## half-Heusler NiSiTi
GGA-PBEsol results
elastic tensor component C44: 109.5 GPa
VRH Poisson's ratio: 0.255
polycrystalline longitudinal sound velocity: 7.601 km/s
aggregate shear-wave velocity V_S: 4.357 km/s
Debye temperature (elastic): 597.6 K

## CaHMgN [Imma]
GGA-PBEsol results
remark: doubtful: it includes the strain energy of another functional's geometry
energy relative to the I-4m2 ordering: -76.11 meV atom⁻¹

## Bi2CdSi [P3m1]
MACE-MPA-0 (machine-learned potential) results
bulk elastic modulus: 30 GPa

## Hf2TiVN4 (hafnium titanium vanadium nitride) [P4mm]
CHGNet 0.3.0 (machine-learned potential) results
volume per atom: 10.6 Å³ per atom

## intermetallic TaNbRe2 [P2/m]
PET-MAD-S 1.6 (machine-learned potential) results
bulk elastic modulus: 184 GPa

## As2Cu6Gd2P3 [I4/mmm]
PBE+U results
volume per atom: 16.3 Å³ per atom

## InGaS2 (indium gallium sulfide) [P-6m2]
MACE-MPA-0+D3(BJ) (machine-learned potential) results
elastic tensor component C44: 6.53 GPa
VRH Poisson's ratio: 0.230

## Ge2SbScTe5 [P3m1]
rev-vdW-DF2 results
calculated band-gap energy: 0.40 eV

## WVSi4 (tungsten vanadium silicide) [I41/amd]
r²SCAN results
calculated band-gap energy: 0.00 eV

## 2H-CuInO2 [P63/mmc]
GGA-PBEsol results
remark: doubtful
mean electronic dielectric constant ε_∞: 5.511
orientationally averaged refractive index in the long-wavelength limit: 2.348

## As, atomically thin sheet
GGA-PBEsol results
electron affinity (EA): 3.88 eV

## SnSe, sheet
r²SCAN results
remark: without LO-TO splitting
highest optical phonon frequency at Γ: 205 cm⁻¹